Within RPBE ΔSCF on r2SCAN+rVV10 geometries, a surface Ir atom (bonded to 9 Ir, and to Cl of the adsorbate; 1.2 Å below the adsorbate-free surface's top heavy atom) beside adsorbed atomic Cl on Ir(111)-(2×2) with 0.25 ML of O in fcc sites (0.98 nm⁻² coverage) is found to have an Ir 4f7/2 BE (vs. EF, one-point calibration to experiment) of 60.58 eV and an Ir 4f7/2 binding energy shift relative to the substrate peak of -0.22 eV.